Simulation summary

[r2SCAN ΔSCF on r2SCAN+rVV10 geometries] hydroxylated α-Al2O3(0001), with 15.3 bridging OH per nm², O atom (in a molecule with no bond to the surface; bonded to C and Hf; one of 4 alike) of intact adsorbed Hf(OtBu)4, coverage 0.73 per nm² (remark: not checked against measurements): core-level O 1s binding-energy shift (relative to O bonded to C and Hf in gaseous Hf(OtBu)4) = -0.57 eV, initial-state part of the O 1s shift (relative to O bonded to C and Hf in gaseous Hf(OtBu)4) = 0.04 eV, final-state (screening) part of the O 1s shift (relative to O bonded to C and Hf in gaseous Hf(OtBu)4) = -0.61 eV
[DFT (PBEsol)] β-Si3N4(0001) with 6.0 NH2/nm² and 6.0 NH/nm², band of the N-H stretch of hydrogen-bonded NH2 bonded to Si (the lower in wavenumber of 2 such; one mode per cell) at the reacting site after the step N-Hf(NH2)(NMe2)2* + NH3 → N-Hf(NH2)2(NMe2)* + HNMe2 (earlier: Hf(NMe2)4 binds at N-H and loses NMe2 as HNMe2, then NH3 replaces the grafted group's NMe2 with NH2, releasing HNMe2), 1.5 nm² cell (remark: another conformer than in r2SCAN+rVV10; the product may have lower forms): average bond length for the stretching mode = 1.040 Å
[RPBE//rev-vdW-DF2] CH4 adsorbed on Si-terminated MnP-type RhSi(011) (axes b < a < c) precovered with 8.8 CH3 per nm², 1.58 nm² cell (remark: the same calculation in rev-vdW-DF2 missed its lab check on clean surfaces; the layer rearranges into a lower form than its reference; the search may have missed a lower arrangement of the layer): Ead (negative = bound) = 0.06 eV, shift in adsorption energy vs. the clean surface (positive if weaker) = -0.03 eV
[ωB97M-V/SMD//B3LYP-D4] the aqueous cleavage of the Si-B bond of SiF3-BH3⁻ (a cluster model of boron-doped silicon) by F⁻, 3 further explicit waters, etchant at 1 mol/L, associative path (remark: this method missed its lab check; continuum solvation is poor at so high a charge): relative electronic energy of the product complex (separated reactants set to zero) = -135.8 kJ/mol
[HSE06 on r2SCAN geometries] amorphous indium zinc oxide with an atomic In:Zn ratio of 1:3, In atom (bonded to 6 O; 2.66 Å from the defect) at an O vacancy holding one H (charge -1; as H on metal; the missing O was bonded to 1 In and 3 Zn; nearest metals Zn at 1.3 Å, In at 2.0 Å, Zn at 2.1 Å, Zn at 2.3 Å and Zn at 3.1 Å) (remark: such values missed their lab check, which had only other elements; a learned potential made the glass; it may ionize in a larger cell; metals trap two of the electrons, and in HSE06 such forms are almost never as stable as charge +1): QCC C_Q for In-115 = -260 MHz
[optB88-vdW//rev-vdW-DF2] CH4* → CH3* + H* on Ir(100) (remark: the same calculation in rev-vdW-DF2 missed its lab check): Ea from the adsorbed reactant = 0.46 eV, ETS − E(gas-phase reactant) = 0.27 eV
[optB86b-vdW] 4-layer GaSe with AbbA CaaC BccB CbbC stacking, sites lettered from the bottom, anions in capitals (remark: not checked against measurements): average electrostatic potential at the atoms of layer 2 relative to those of layer 1 (layers numbered from the bottom) = 35.7 mV, average electrostatic potential at the atoms of layer 3 relative to those of layer 2 (layers numbered from the bottom) = 24.3 mV, average electrostatic potential at the atoms of layer 4 relative to those of layer 3 (layers numbered from the bottom) = -12.2 mV
[HSE06 on r2SCAN geometries] amorphous phase of In-Ga-Zn-O with 5:1:6 cation stoichiometry, In atom (bonded to 5 O at 2.09 to 2.20 Å), defect-free, quenched sample 6 (remark: such values missed their lab check, which had only other elements; a learned potential made the glass): QCC C_Q for In-115 = -132 MHz
[DD-r2SCAN] zinc-blende InP (F-43m, #216), phosphorus interstitial, net spin 0 μB at charge +1 and 1 μB at charge 0 (remark: a lower electronic state was found; such values missed their lab check): E_abs for electron photoemission to the conduction band from q = 0 (vertical) = 1.32 eV, vertical PL energy, valence band hole captured by the defect at q = 0 = 0.16 eV
[r2SCAN+rVV10] OH-terminated β-Ga2O3(010) with 5.8 terminal and 5.8 bridging hydroxyls per nm², surface O atom (bonded to 2 Ga, and to Ga of the adsorbate; 1.8 Å below the adsorbate-free surface's top heavy atom) beside the adsorbed product of the step O-GaMe2* + O3 → O-GaMe(OOOMe)* (earlier: GaMe3 binds at O-H and loses Me as CH4), coverage 0.73 per nm² (remark: the product may have lower forms): O-Ga bond length (min) = 1.86 Å, longest O–Ga bond length = 1.91 Å, distance from surface O to the bonded Ga atom of the adsorbate = 1.85 Å
[DD-PBE0 on HSE06 geometries] w-AlN, beryllium–hydrogen defect pair (Be_Al–H_i), charge -1, spin 1/2, about Cs symmetry, nucleus: Al with 4 N at 1.90 to 1.92 Å and 1 H at 2.05 Å, 2.05 Å from the atom with the most spin (remark: this charge is never the stable one; the sign means little, as η is near 1): ²⁷Al quadrupolar coupling constant = -1.83 MHz
[r2SCAN meta-GGA] Ru2Si (Pnma), interstitial C next to a vacancy of Ru, vacancy on the 4c Ru site whose nearest neighbor is Si at 2.44 Å, in another hole beside the vacant site (remark: not checked against measurements): formation energy relative to that of another arrangement of the same pair = -0.19 eV, E_f − E_f,min for C sites, Ru-rich limit bounded by zero native defect formation energy = 1.14 eV, E_f − E_f,min for C sites, Si-rich limit bounded by zero native defect formation energy = 0.45 eV, defect formation energy relative to the lowest-energy C site, with chemical potentials halfway between their extremes = 0.80 eV
[RPBE//r2SCAN+rVV10] BaF2(111), reaction Ba(HCOO)* + F* → Ba vacancy + BaF(HCOO)(g) at a top Ba atom (originally bonded to 7 F), 1.48 nm² cell (remark: not checked against measurements): energy cost of releasing the etch product from the surface into the gas phase = 3.65 eV
[rev-vdW-DF2] Ta in place of one Si atom 4.5 Å below the Mo/Si-terminated tetragonal MoSi2(110) surface (remark: this method missed its lab check on pure metals): ΔE_sub (Ta from Ta(s), Si to Si(s)) = 2.13 eV
[RPBE//rev-vdW-DF2] the reaction Ru(hfac)2(CO)2* → Ru(hfac)(CO)2* + hfac* on Ru(0001) precovered with 3.8 CO per nm², 1.59 nm² cell, hfac: hexafluoroacetylacetonate (remark: a lower path may have been missed; DFT didn't follow the whole path; an earlier saddle may be higher; the reactant is unbound in this method, so this means little): Ea from the adsorbed reactant = 0.63 eV
[r2SCAN meta-GGA] cubic NbN (Fm-3m, #225), under a constant hydrostatic pressure of 4 GPa, in tension along [111], other stresses relaxed, stress and strain counted from the hydrostatic state (remark: in r2SCAN the structure is unstable, or nearly so, even before it's strained): lateral strain ε_lat normal to the plane containing the load axis and [1-10] at 45% longitudinal tensile strain = -9.0 %, lateral strain ε_lat normal to the plane containing the load axis and [1-10] at 47.5% longitudinal tensile strain = -9.1 %, lateral strain ε_lat normal to the plane containing the load axis and [1-10] at 50% longitudinal tensile strain = -9.3 %, lateral strain ε_lat normal to the plane containing the load axis and [1-10] at 52.5% longitudinal tensile strain = -9.4 %, lateral strain ε_lat normal to the plane containing the load axis and [1-10] at 55% longitudinal tensile strain = -9.5 %, lateral strain ε_lat normal to the plane containing the load axis and [1-10] at 57.5% longitudinal tensile strain = -9.6 %